DFT results

DFT-r2SCAN gives RhAsTe (P213) a C11 of 275 GPa, a C12 of 55.5 GPa and a C44 of 70.6 GPa. DFT-r2SCAN predicts that LaAg5Al2 (Immm) has a C44 of 8.7 GPa, a C55 of 43.1 GPa and a C66 of 32.4 GPa. DFT-r2SCAN gives Au3P11 (Cm) a C11 of 202 GPa, a C12 of 19.7 GPa, a C13 of 48.9 GPa, a C22 of 109 GPa, a C23 of 43.2 GPa and a C33 of 104 GPa. r²SCAN+rVV10 predicts that TaTe2 (R-3m) has a C11 of 100 GPa, a C12 of 19.6 GPa, a C13 of 11.4 GPa, a C33 of 47.0 GPa, a C44 of 11.0 GPa and a C14 of 0.2 GPa. DFT-r2SCAN predicts that Ta3W3B4 (Amm2) has a C44 of 245 GPa, a C55 of 245 GPa and a C66 of 238 GPa. DFT-r2SCAN gives Ca2Ni4AsP3 (P-4m2) a C11 of 181 GPa, a C12 of 83.3 GPa, a C13 of 97.0 GPa, a C33 of 202 GPa, a C44 of 62.2 GPa and a C66 of 44.3 GPa. DFT-r2SCAN gives Ti2ON (P4/mmm) a C11 of 440 GPa, a C12 of 234 GPa, a C13 of 95.6 GPa, a C33 of 562 GPa, a C44 of 105 GPa and a C66 of 236 GPa. DFT-r2SCAN gives Y5ZrP6 (C2/m) a C44 of 84.6 GPa, a C55 of 83.9 GPa, a C66 of 69.6 GPa, a C15 of -20.3 GPa, a C25 of 21.0 GPa and a C35 of 0.2 GPa. DFT-r2SCAN predicts that SrMgZn2 (Pnma) has a C44 of 21.7 GPa, a C55 of 15.5 GPa and a C66 of 28.1 GPa. DFT-r2SCAN predicts that LaCo2Sb2 (P4/nmm) has a C11 of 176 GPa, a C12 of 61.7 GPa, a C13 of 79.8 GPa, a C33 of 171 GPa, a C44 of 50.6 GPa and a C66 of 45.9 GPa. DFT-r2SCAN predicts that Y2MnAgC (P4/mmm) has a C11 of 198 GPa, a C12 of 32.0 GPa, a C13 of 39.6 GPa, a C33 of 214 GPa, a C44 of 47.1 GPa and a C66 of 44.1 GPa. r²SCAN+U gives MgIn2VO6 (P1) a C11 of 309 GPa, a C12 of 144 GPa, a C13 of 95.0 GPa, a C22 of 274 GPa, a C23 of 89.4 GPa and a C33 of 220 GPa. DFT-r2SCAN gives Nb5Cr4Al (P4/mmm) a C11 of 302 GPa, a C12 of 116 GPa, a C13 of 135 GPa, a C33 of 241 GPa, a C44 of 37.5 GPa and a C66 of 51.7 GPa. DFT-r2SCAN predicts that FeNi5Al6 (Cmmm) has a C11 of 325 GPa, a C12 of 53.6 GPa, a C13 of 137 GPa, a C22 of 322 GPa, a C23 of 138 GPa and a C33 of 233 GPa. r²SCAN+rVV10 gives PtIrS4 (C2/m) a C44 of 70.3 GPa, a C55 of 56.5 GPa, a C66 of 31.9 GPa, a C15 of -31.2 GPa, a C25 of -19.2 GPa and a C35 of -45.1 GPa. r²SCAN+U predicts that AgW(PO4)2 (C2/m) has a C11 of 103 GPa, a C12 of 53.2 GPa, a C13 of 28.1 GPa, a C22 of 196 GPa, a C23 of 29.3 GPa and a C33 of 46.5 GPa. DFT-r2SCAN gives CaPdF6 (R-3) a C15 of -10.1 GPa. r²SCAN+rVV10 predicts that CaPS4 (P-1) has a C44 of 18.6 GPa, a C55 of 9.4 GPa, a C66 of 8.5 GPa, a C14 of 0.7 GPa, a C15 of -5.6 GPa and a C16 of 4.3 GPa. DFT-r2SCAN predicts that Ni2Pt2Cu (Immm) has a C44 of 118 GPa, a C55 of 67.8 GPa and a C66 of 112 GPa. r²SCAN+U gives Mn3Cr3O8 (C2/m) a C44 of 55.2 GPa, a C55 of 61.1 GPa, a C66 of 55.7 GPa, a C15 of -18.5 GPa, a C25 of 16.6 GPa and a C35 of 0.2 GPa. DFT-r2SCAN gives Ca2ZrNbN4 (P2/m) a C11 of 405 GPa, a C12 of 94.2 GPa, a C13 of 86.6 GPa, a C22 of 394 GPa, a C23 of 89.3 GPa and a C33 of 370 GPa. r²SCAN+rVV10 predicts that La2SiAs (Cmcm) has a C44 of 22.6 GPa, a C55 of 78.1 GPa and a C66 of 32.3 GPa. DFT-r2SCAN predicts that NbPt8 (I4/mmm) has a C11 of 388 GPa, a C12 of 189 GPa, a C13 of 230 GPa, a C33 of 358 GPa, a C44 of 112 GPa and a C66 of 69.3 GPa. DFT-r2SCAN predicts that Y6Ru5Rh (Immm) has a C44 of 40.0 GPa, a C55 of 72.6 GPa and a C66 of 40.0 GPa.